Calculated properties

At the r2SCAN level, F in an interstitial position in Sr4Zr4O11 (space group Pm, no. 6) shows a lattice volume expansion due to a single fluorine interstitial of 1.9 Å3 and a change in the cell's net magnetic moment due to a single fluorine interstitial of 0.00 Bohr magnetons.

At the r2SCAN level, the ScNb4C4 (001) surface (space group I4/m, no. 87) shows a surface energy per unit area of 1.90 J m-2.

According to r2SCAN, NdIr2 (space group Fd-3m) has a density of 15.70 g/cc, an energy above the lowest-energy combination of other phases of -124 meV per atom and a total DOS at the Fermi energy of 0.40 per eV per atom.

According to r2SCAN+rVV10, CsMgAlF6 (space group Imma, no. 74) has a compression modulus of 71 GPa.

At the r2SCAN+rVV10 level, the (20-21) surface of Bi3OTe3 (space group P63/m) shows a work function Φ of 3.93 eV.

At the PBEsol level, ScZr5N4 (space group C2/m, no. 12) shows a shear modulus of elasticity of 93 GPa and a Young's modulus of elasticity of 238 GPa.

According to the study of a defect (r2SCAN, against HSE06's band edges), Bi on Sn's site in ZrSnO4 (space group Cmmm) has a defect formation energy at mid-gap under the most favorable growth conditions of 1.12 eV.

According to r2SCAN, PdSi15B8P8 (space group C2, no. 5) has a ΔEf of -0.15 eV per atom.